DFT results

## TaN(001)/a-Al2O3/TaN(001) stack with 4.8 extra O atoms per nm², N atom (bonded to 5 Ta at 2.10 to 2.20 Å; 3.0 Å from the defect's centre; in the electrode's outer plane) at C on O's site (2.1 Å into the amorphous Al2O3 from the electrode's outer plane) in a stack
r2SCAN results
remark: one small model of the interface; the stack has a lower, rebuilt form
Bader charge of N (ground state): -1.75 e